Simulation summary

| compound | space group | case | method | result |
|---|---|---|---|---|
| double perovskite InLiK$_{2}$F$_{6}$ | - | gap: HSE06 | the Bethe-Salpeter equation (on r2SCAN's bands, from HSE06's gap) | first optically allowed excitonic transition energy (using the HSE06 bandgap) 6.15 eV |
| Bi$_{2}$RbBrF$_{6}$ | C2/m | - | r2SCAN+rVV10 | net magnetic moment μ 0.00 Bohr magnetons per atom |
| lithium metagermanate (Li$_{2}$GeO$_{3}$) | Pnma | - | DFT (r2SCAN) | net magnetic moment μ 0.00 Bohr magnetons per atom |
| LiBiBr6 | P312 | - | HSEsol | calculated band gap 1.20 eV |